Ba2IrH5 (space group I4mm) / PBE / mass density 5.92 g/cm3 / energy above the lowest-energy combination of other phases -44 meV/atom / crystal binding energy relative to isolated atoms 3.36 eV atom⁻¹
MgHfNi2H6 (space group Amm2) / r2SCAN / mass density 7.03 g/cm3 / energy above the lowest-energy combination of other phases 34 meV/atom / crystal binding energy relative to isolated atoms 3.43 eV atom⁻¹ / density of states at the Fermi energy 0.25 per eV per atom
Br₃INb (space group C2/m) / r2SCAN+rVV10 / mass density 4.96 g/cm3 / energy above the lowest-energy combination of other phases 32 meV/atom / crystal binding energy relative to isolated atoms 3.45 eV atom⁻¹
LiAuCl2 (space group R-3m) / r2SCAN+rVV10 / mass density 5.55 g/cm3 / energy above the lowest-energy combination of other phases 39 meV/atom / crystal binding energy relative to isolated atoms 3.21 eV atom⁻¹
Fe₆Ge₆Zn (space group P6/mmm) / r2SCAN / mass density 7.69 g/cm3 / energy above the lowest-energy combination of other phases 96 meV/atom / crystal binding energy relative to isolated atoms 4.01 eV atom⁻¹ / density of states at the Fermi energy 0.35 per eV per atom
IrO₄V (space group P4̄2₁m) / r2SCAN / mass density 8.35 g/cm3 / energy above the lowest-energy combination of other phases 25 meV/atom / crystal binding energy relative to isolated atoms 5.64 eV atom⁻¹ / density of states at the Fermi energy 0.13 per eV per atom
antifluorite Rb₂S (space group Fm3̄m) / r2SCAN+rVV10 / mass density 2.95 g/cm3 / energy above the lowest-energy combination of other phases -423 meV/atom / crystal binding energy relative to isolated atoms 2.81 eV atom⁻¹; vs experiment: density = 2912 kg/m³ (298 K), cohesive energy = 192 kcal/mol (298 K)
AuH₂LiO₂ (space group Pccm) / optB86b-vdW / mass density 5.94 g/cm3 / energy above the lowest-energy combination of other phases 85 meV/atom
LaHf3N4 (space group P4/nmm), no spin / r2SCAN / mass density 10.33 g/cm3 / crystal binding energy relative to isolated atoms 6.80 eV atom⁻¹ / density of states at the Fermi energy 0.45 per eV per atom
GeLaMn (space group P4/nmm) / PBE / mass density 6.64 g/cm3 / energy above the lowest-energy combination of other phases 82 meV/atom / crystal binding energy relative to isolated atoms 4.45 eV atom⁻¹ / density of states at the Fermi energy 0.47 per eV per atom
BCNiY (space group P4/nmm) / r2SCAN+rVV10 / mass density 5.92 g/cm3 / energy above the lowest-energy combination of other phases -27 meV/atom / crystal binding energy relative to isolated atoms 6.44 eV atom⁻¹ / density of states at the Fermi energy 0.16 per eV per atom
ScRu2Au3Zn4 (space group R-3m) / r2SCAN / mass density 11.92 g/cm3 / energy above the lowest-energy combination of other phases 124 meV/atom / crystal binding energy relative to isolated atoms 3.53 eV atom⁻¹ / density of states at the Fermi energy 0.45 per eV per atom
As₃Li₄Mo (space group C2/m) / r2SCAN / mass density 3.48 g/cm3 / energy above the lowest-energy combination of other phases 78 meV/atom / crystal binding energy relative to isolated atoms 3.14 eV atom⁻¹
C₃Co₅La₂ (space group P4/mbm) / r2SCAN / mass density 7.35 g/cm3 / energy above the lowest-energy combination of other phases 88 meV/atom / crystal binding energy relative to isolated atoms 5.54 eV atom⁻¹ / density of states at the Fermi energy 0.44 per eV per atom
Cl₆CrMo (space group P3̄1m) / r2SCAN+U / mass density 2.79 g/cm3 / energy above the lowest-energy combination of other phases 43 meV/atom
NiMnS2 (space group R-3m) / r2SCAN / mass density 4.96 g/cm3 / crystal binding energy relative to isolated atoms 4.03 eV atom⁻¹